Calculated properties

[DFT-r2SCAN] cuprite dicopper oxide, H_{i} defect, Cs-symmetric defect, net charge +1 (remark: the structure may be metastable in r2SCAN): bond length H-O (at the defect) = 0.981 Å, distance H···O (to the nearest acceptor that the defect's H faces) = 2.151 Å, net spin moment = 0 μB
[DFT (LDA)] anatase TiO2 with 1 Gd for Ti and 1 F for O in 16 formula units, lowest arrangement found, stress-free, space group P1, the ideal anatase cell's axes a ≤ b (remark: the same calculation in PBEsol on the r2SCAN+rVV10 structure missed its lab check; functionals give different space groups): optical permittivity along a = 6.33, optical permittivity along b = 6.57, optical permittivity along c = 5.97
[DFT-HSE06] α-aluminium oxide, Zn_{Al}-C_{Al}, charge +3, spin 3/2, about C3 symmetry, nucleus: Al with 6 O at 1.81 to 2.03 Å, 1.93 Å from the atom with the most spin, mean of 3 alike (remark: a state with opposed spins is lower; the ground state is unsure; the isotropic part lacks core polarization): principal ²⁷Al hyperfine value (smallest in size) = -6.88 MHz, principal ²⁷Al hyperfine value (middle in size) = -7.98 MHz, principal ²⁷Al hyperfine value (largest in size) = -8.20 MHz
[rev-vdW-DF2] S on one N site 4.8 Å below the N-terminated ε-TaN(10-11) surface (remark: this method missed its lab check on pure metals): substitution energy (S taken from gaseous H2S minus H2, N returned to gaseous NH3 minus 3/2 H2) = 2.78 eV
[HSE06 (relaxed in HSE06) + transition-state theory with r2SCAN prefactors] interstitial H in a non-crystalline In-Sn-Zn mixed oxide (In:Sn:Zn = 1:1:1 by moles of metal), 150-atom cell, configuration 6 (remark: a learned potential made the glass; the activation energy is too high, to judge by measurements on In-Ga-Zn oxides): log10 of the defect's diffusivity in cm²/s (charge +1, at 100 °C) = -19.9, log10 of the defect's diffusivity in cm²/s (charge +1, at 200 °C) = -16.0, log10 of the defect's diffusivity in cm²/s (charge +1, at 300 °C) = -13.4, log10 of the defect's diffusivity in cm²/s (charge +1, at 400 °C) = -11.5
[PBEsol on r2SCAN geometries] additional nickel atom in the amorphous HfAl2O5 matrix, charge state q = +1, electron chemical potential at midgap, average over the cells' most stable sites (remark: not checked against measurements; a learned potential made the glass; the glass settled further in some cells): solution energy (against bulk Ni) = 1.61 eV, solution energy (against a free Ni atom) = -3.85 eV
[r2SCAN on HSE06 geometries] monoclinic hafnium dioxide (P2_1/c, No. 14), Cu_{i}-S_{O}, charge 0, spin 1/2, on the O site with 3 Hf at a mean 2.08 Å, about C1 symmetry, nucleus: O with 4 Hf at 2.10 to 2.26 Å and 1 Cu at 2.31 Å, 2.31 Å from the atom with the most spin (remark: this charge is never the stable one): quadrupole coupling eQVzz/h of ¹⁷O = 1.33 MHz, net spin on the atom (in its Voronoi cell) = 0.080 electrons
[DFT-HSE06] near-interface Ge DB (three Ge back bonds) with extra H in GeO2/Ge(001), Ge side of interface 1, d = 0.8 Å (remark: one site in one model): net spin moment (charge state 0) = 0.00 μB
[r2SCAN with HSE06 band edges] cubic Al8As7Sb (F-43m, No. 216), Rh_{Al} defect, ordered alloy, 16e Wyckoff site, mixed As3Sb1 coordination shell, average bond length 2.49 Å: lowest stable charge = -1 e
[r2SCAN+rVV10] a shorted capacitor of tetragonal (P4mm) BaTiO3 (001) between O-ended RuO2(110) electrodes, 11 cation planes thick, ending in BaO, rutile RuO2 strained to fit the film, single domain, polarity named as it started, planes counted from the interface that the polarization points away from (remark: not checked against measurements; the film didn't stay uniform, so its phase and any polarization are only the starting ones; an interface reacted): mean cation Bader charge in cation plane 1 = 1.58 e, mean cation Bader charge in cation plane 2 = 2.23 e, mean cation Bader charge in cation plane 3 = 1.56 e, mean cation Bader charge in cation plane 4 = 2.29 e, mean cation Bader charge in cation plane 5 = 1.56 e, mean cation Bader charge in cation plane 6 = 2.29 e
[rev-vdW-DF2] atomic H adsorbed on Si-terminated MnP-type RhSi(011) (axes b < a < c) precovered with 8.2 I per nm², slab cell with a surface area of 1.58 nm² (remark: this method missed its lab check on clean surfaces): formation energy (against H2(g)) = -0.22 eV, change in adsorption energy from the clean surface (positive if weaker) = 0.07 eV
[DFT-r2SCAN] cubic zinc telluride (F-43m, No. 216), under (111)[-1-12] shear, all other stress components relaxed: true shear stress (at 1.4% shear strain) = 0.29 GPa, true shear stress (at 3.5% shear strain) = 0.73 GPa, true shear stress (at 7% shear strain) = 1.53 GPa, true shear stress (at 10.5% shear strain) = 2.38 GPa, true shear stress (at 14% shear strain) = 3.26 GPa, true shear stress (at 17.5% shear strain) = 4.14 GPa
[r2SCAN on r2SCAN+rVV10 geometries] unsupported 6-cation-layer (001) slab cleaved from ferroelectric o-ZrO2 (Pca21), polar axis [001], 1×2 slab with 2 OH⁻ added to the positively poled face and 2 H⁺ to the negatively poled face, 1 Zr replaced by Ba and 1 O removed per 53 Å² cell, Ba in the outermost cation layer of the positively poled face (remark: the same calculation in r2SCAN+rVV10 missed its lab check; includes a lasting rearrangement of the host): segregation energy from the film's middle (negative if favorable) = -2.184 eV per Ba
[DD-r2SCAN] c-indium sesquioxide, V_{In}-Mg_{In}, at In sites with 6 O neighbors (average 2.18 Å) and 6 O neighbors (average 2.19 Å), spin moment 2 μB in the 0 charge state and 1 μB in the -1 charge state (remark: the carrier changes its orbital on the way; one vibration describes it poorly; the host also self-traps holes; from an extrapolated curve; such barriers missed their lab check, and real ones can be far lower): classical capture barrier from the configuration-coordinate curves (hole capture at charge -1) = 0.03 eV, Marcus capture barrier (hole capture at charge -1) = 0.02 eV
[r2SCAN+rVV10] clean Ru(0001) surface, band of the C-H stretch of CH2 bonded to C and three Ru (the higher in wavenumber of 2 such; one mode per cell) at the reacting site before the step Et* + H* → C2H6 (earlier: C2H6 dissociates at a bond to H), 1.0 nm² per periodic cell (remark: not checked against measurements): infrared intensity (per cell, field normal to the surface) = 1.9 km/mol
[optB88-vdW//rev-vdW-DF2] breakdown of CH3OH* into CH3* and OH* on an Mo(110) surface carrying a preadsorbed Cl layer of 5.3 atoms per nm², slab cell with a surface area of 1.12 nm² (remark: the same calculation in rev-vdW-DF2 missed its lab check on clean surfaces' barriers; the layer rearranges into a higher form than its reference, and a lower one may exist; a structure isn't fully relaxed; a lower path, on which other bonds change too, may exist): reverse activation barrier from the separately adsorbed products = 2.39 eV
[DFT-r2SCAN] MgZnO2 in space group Pmc2₁ with 3.12% Sn substitution on the Zn sublattice, 6.6×10²⁰ cm⁻³, ordered alloy, neutral dopants in a periodic supercell, undoped r2SCAN lattice parameters, without SOC (remark: not checked against measurements; the conduction band edge is ill-defined): shift on doping of the lowest level into which the conduction band edge splits = -0.943 eV, spectral weight of the lowest level into which the conduction band edge splits = 34 %, shift on doping of the second-lowest level into which the conduction band edge splits = 0.350 eV, spectral weight of the second-lowest level into which the conduction band edge splits = 65 %
[DD-RSH-CAM] orthorhombic MgO2Zn (Pmc2_1, No. 26), N_{O} defect, ordered alloy, substitution at a 2a site surrounded by 2 magnesium and 2 zinc atoms, on average 1.98 Å away (remark: this method missed its lab check on levels): emission width at 300 K (hole capture at charge -1) = 0.62 eV
[DFT-r2SCAN] hydrogen interstitial (H_i) in amorphous In-Ta oxide with In:Ta = 5:1, q = -1, d(H–In) = 1.72, 2.07, 2.42 Å, shortest d(H–O) = 2.20 Å (remark: a learned potential made the glass; this method's wavenumbers just missed their lab check): highest harmonic wavenumber of H = 1759 cm-1, Bader charge of H = -0.38 e
[DFT-r2SCAN] amorphous multicomponent oxide with In, Ga and Zn cations in a mole ratio of 1:4:1, O atom (bonded to 3 In; 2.46 Å from the defect) at an O vacancy (charge +2; the missing O was bonded to 3 In and 1 Ga; nearest metals In at 2.4 Å, In at 2.5 Å, In at 2.5 Å, Ga at 2.5 Å and Ga at 3.2 Å) (remark: such values missed their lab check; a learned potential made the glass; includes a lasting rearrangement of the glass): quadrupole coupling C_Q of ¹⁷O = 5.37 MHz, field-gradient asymmetry η = 0.48
[r2SCAN+rVV10] SrO-terminated (001) surface of tetragonal SrTiO3, bare before adsorbing 9.9 HBr per nm², 1.21 nm² slab cell (remark: a lower structure may exist; a rebuilt layer, which a real surface needn't reach): number of broken back bonds in the cell = 33
[r2SCAN on HSE06 geometries] hafnium zirconate (Pc, No. 7), N_{O}-N_{O}, polar orthorhombic phase, Hf and Zr in alternate (001) planes, charge -1, spin 1/2, on the O site with 2 Hf and 1 Zr at a mean 2.11 Å and the O site with 2 Hf and 2 Zr at a mean 2.19 Å, about C1 symmetry, nucleus: Zr with 5 O at 2.06 to 2.29 Å and 2 N at 2.09 to 2.21 Å, 2.21 Å from the atom with the most spin (remark: this charge is never the stable one; the isotropic part lacks core polarization; in a test radical the isotropic part was over 25% off the all-electron value): axial ⁹¹Zr hyperfine coupling b (A∥ = a + 2b) = -0.23 MHz
[DFT-r2SCAN] P atom occupying an Ta site in amorphous TaC, averaged over sites (remark: not checked against measurements; a learned potential made the glass; some hops differ from the host atom's; sites were chosen for an easy hop of the host's atom): binding energy to a neighbouring Ta vacancy (positive if they attract) = 0.62 eV, activation energy of the vacancy hop relative to Ta's own (barrier difference less binding) = -1.32 eV
[r2SCAN+rVV10] geminal-silanol-terminated α-quartz SiO2(0001) (9.7 OH nm⁻²), etch step (*O)2SiF2 + HCl(g) + NH3(g) → (*O)SiClF2 + *OH + NH3(g) (HCl breaking the Si-O back bond, with NH3 as the proton's relay), A_cell = 1.44 nm² (remark: the saddle covers only a later part of the step): zero-point correction to the transition-state energy (relative to the separated reactants) = 0.22 eV
[BEEF-vdW on rev-vdW-DF2 geometries] bare NiAl(110), ordered monolayer of the phosphonic acid C18H39O3P (R-PO(OH)2 → RPO3* + H2, R = octadecyl), 4.33 molecules per nm², 1 per cell (remark: this kind of calculation missed its lab check; such changes were mostly too negative): change in work function on coating = -1.92 eV
[RPBE on r2SCAN geometries] an extra Au atom in amorphous Ti35Al15N50, relaxed from the largest voids, mean over sites (remark: the same calculation in r2SCAN missed its lab check; a learned potential made the glass; other atoms move most in some hops; the glass settled further at some sites; single hops understate the barrier to diffusion): barrier of the easiest single hop = 2.27 eV, solution energy at the easiest hop's saddle (against bulk Au) = 3.28 eV
[r2SCAN+rVV10] Cl-adsorbed Ta(110) (θ = 6.5 Cl/nm², initially adsorbate-free surface), 0.92 nm² slab cell (remark: this method missed its lab check on level shifts): work function = 4.11 eV, change in work function from the unmodified surface = -0.83 eV
[LDA on r2SCAN+rVV10 geometries] ferroelectric o-phase (Pca21) Hf0.5Zr0.5O2 (001) layer between two grounded Ti-terminated TiN (111) contacts, 8 cation planes thick, ordered alloy, rock-salt TiN strained to fit the film, abrupt single-domain model, polarization counted from cubic fluorite, with 1/2 O added and 1/2 H added for each outermost cation at its top interface, at the bottom electrode (remark: the same calculation in r2SCAN+rVV10 missed its lab check; includes any change in the interface's bonding): change in the electron barrier on polarization switching (pointing away from the electrode minus toward it) = 0.49 eV
[transition-state theory with Eckart tunneling on ωB97M-V//ωB97X-D3(BJ)] gas-phase reaction Hf(MeCp)2(CH3)2 + Si(OH)(CH3)(OSiH3)2 → Hf(OSi(CH3)(OSiH3)2)(MeCp)2(CH3) + CH4, second reactant: a molecular model of a silanol beside a methyl; surface modeled: a low-k organosilicate (remark: not checked against measurements; overstated, as the saddle lies below the reactants): log10 of the rate constant in cm³ molecule⁻¹ s⁻¹ (100 °C, high-pressure limit) = -18.8, log10 of the rate constant in cm³ molecule⁻¹ s⁻¹ (200 °C, high-pressure limit) = -18.8, log10 of the rate constant in cm³ molecule⁻¹ s⁻¹ (300 °C, high-pressure limit) = -18.7, log10 of the rate constant in cm³ molecule⁻¹ s⁻¹ (400 °C, high-pressure limit) = -18.7
[DFT-r2SCAN] Si on Al's site in a stack of amorphous Al2O3 between Mo(110) electrodes with 6.2 more O per nm², 9.3 Å from the electrode's outer plane at interface 2, in the amorphous Al2O3, at a site bonded to 4 O, 8.9×10¹³ per cm² (remark: one site in one model; a lone defect's would differ; not checked against measurements): formation energy at the electrode's Fermi level (against Si and fcc Al) = 1.81 eV
[DFT-HSE06] O vacancy with added H and F near the interface of amorphous SiO2 on amorphous InGaZnO4, z = 0.3 Å into amorphous SiO2, with z = 0 at interface 1 (remark: one site in one model; a nearby site is lower; a lower state of another sort isn't counted; not checked against measurements): passivation reaction energy (negative if exothermic) exchanging atoms with H2 molecules and F2 molecules (Fermi level at mid-gap of amorphous InGaZnO4) = -5.75 eV, passivation reaction energy (negative if exothermic) from HF (Fermi level at mid-gap of amorphous InGaZnO4) = -2.85 eV
[PBEsol ΔSCF on r2SCAN+rVV10 geometries] bare NiSi (010) substrate (Pnma axes, b < a, c), C atom (bonded to 3 H and C; one of 3 alike) of intact adsorbed tBuOH, at a coverage of 0.89/nm² (remark: not checked against measurements; the thin slab distorts; the surface is metastable, as it has a lower form; the hole is probably overscreened in this small cell): core-level C 1s binding-energy shift (relative to C bonded to 3 H and C in gaseous tBuOH, after adding the adsorbate-free surface's work function) = -0.45 eV